DFT results

Within PET-OMat-S (machine-learned potential), a neutral missing Ge atom (v_Ge) in Sc2Ge2Te5 in P-3m1, trigonal (relative to the pure elements, supercell of 36 atoms) (remark: doubtful: it includes the strain energy of another functional's geometry) is found to have an energy of formation of -0.7 eV.
Within DFT-PBEsol, TaScSrBaO6 in F-43m, cubic is found to have a mean high-frequency relative permittivity of 4.890, a long-wavelength refractive index n∞ averaged over polarisation directions of 2.211 and a birefringence Δn (ne − no) of 0.000.
Within DFT-PBEsol, the (010) surface plane of beta-silver telluride (6.6-Å-thick slab) is found to have an average nearest-neighbor distance of 2.713 angstrom, a film thickness measured between the outermost atomic centers of 5.851 angstrom and a closest atom–atom distance of 2.685 angstrom.
The (100) surface plane of Au2Ti in I4/mmm, tetragonal (5.1-Å-thick slab) was studied in DFT-PBEsol, where its work function equals 4.3 eV.
Within HSE06@PBE, the (11-20) surface plane of Al2InP3 in P3m1, trigonal (4.0-Å-thick slab) is found to have a theoretical smallest valence-to-conduction band gap at the same k-point of 2.986 eV.
F substituting for O (site 1 of 3) in Sn3GeO8 in Immm (1 in 16) was studied in DFT-r2SCAN, where its theoretical width of the largest electronic gap close to EF equals 1.184 eV and its theoretical energy gap between occupied and unoccupied states equals 0.000 eV.
The (11-20) surface plane of Al2Cu3Ni3 in R-3m, rhombohedral (10.2-Å-thick slab) was studied in r²SCAN+rVV10, where its work function equals 4.9 eV.
Within DFT-PBEsol, the (11-20) surface plane of C7Si in P3m1, trigonal (6.6-Å-thick slab) is found to have a work function of 5.1 eV.